With PET-OMAD-S (machine-learned potential), we obtain for defect chalcopyrite CdGa2S4 [I-4] (at 6 GPa) a second-order elastic constant C44 of 40.25 GPa, a Poisson's ratio (Voigt–Reuss–Hill average) of 0.331, a polycrystalline longitudinal sound velocity of 4.683 km s⁻¹, a speed of sound (shear waves, polycrystal) of 2.351 km s⁻¹ and a Debye temperature from elastic constants of 290.5 K. Experiment gives CdGa2S4 (phase not stated) at ambient pressure a Debye temperature of 394 K (100 K, calorimetric, effective value from heat capacity at the stated temperature).
With vdW-DF-cx, we obtain for LuNi₂Sn [Fm3̄m] (on the lattice of LiNi2Sn) a magnetic moment of 0.00 μB per atom.